{"formula": "Ac2Al2VO7Br", "sg": "No. 100", "xc": "r²SCAN+U", "volume [Å³ per atom]": 15.4}
{"formula": "Mo2CrSi6", "sg": "I4/mmm", "xc": "DFT (r2SCAN)", "volume [Å³ per atom]": 12.8}
{"formula": "K2MnCl6 (potassium hexachloromanganate(IV))", "sg": "No. 225", "xc": "r²SCAN linear response", "Curie-Weiss temperature by linear response [K]": -28, "experiment": "Curie-Weiss temperature = -30 K (K2PtCl6 type, powder, fit 63 to 295 K, magnetic susceptibility)"}
{"formula": "HgWO4 (mercury tungstate)", "sg": "No. 15", "xc": "DD-r²SCANH with spin-orbit coupling", "excess of the least direct gap over the band gap by DD-r2SCANH [eV]": 0.33}